## PdCuS4 (space group P-1, triclinic)
r²SCAN+rVV10 results
exfoliation energy of the unrelaxed monolayer: 21.1 meV Å⁻²
interlayer spacing in the crystal: 3.87 angstrom
minimum interlayer atom–atom distance: 3.20 angstrom

## PaGa2NaBr8 (space group P2/m, monoclinic)
r²SCAN+rVV10 results
exfoliation energy of the unrelaxed monolayer: 13.4 meV Å⁻²
interlayer spacing in the crystal: 4.95 angstrom
minimum interlayer atom–atom distance: 3.18 angstrom

## InPS4 (space group P21/c)
r²SCAN+rVV10 results
exfoliation energy of the unrelaxed monolayer: 17.2 meV Å⁻²
interlayer spacing in the crystal: 5.96 angstrom
minimum interlayer atom–atom distance: 3.51 angstrom

## C5H5AgClN3O3 (space group P21212)
r²SCAN+rVV10 results
exfoliation energy of the unrelaxed monolayer: 25.8 meV Å⁻²
interlayer spacing in the crystal: 6.53 angstrom
minimum interlayer atom–atom distance: 1.89 angstrom

## C22H16Cd3N30S6 (space group P-1, triclinic)
r²SCAN+rVV10 results
exfoliation energy of the unrelaxed monolayer: 29.9 meV Å⁻²
interlayer spacing in the crystal: 3.79 angstrom
minimum interlayer atom–atom distance: 2.44 angstrom

## K2SiO2(OH)2·5H2O (space group P2_1, monoclinic)
r²SCAN+rVV10 results
exfoliation energy of the unrelaxed monolayer: 159.6 meV Å⁻²
interlayer spacing in the crystal: 6.01 angstrom
minimum interlayer atom–atom distance: 1.56 angstrom

## C6H8BaN6O8 (space group P-1, triclinic)
r²SCAN+rVV10 results
exfoliation energy of the unrelaxed monolayer: 85.7 meV Å⁻²
interlayer spacing in the crystal: 9.24 angstrom
minimum interlayer atom–atom distance: 1.68 angstrom

## C12H6KN4O2S (space group P2_1/m, monoclinic)
r²SCAN+rVV10 results
exfoliation energy of the unrelaxed monolayer: 16.3 meV Å⁻²
interlayer spacing in the crystal: 7.84 angstrom
minimum interlayer atom–atom distance: 2.17 angstrom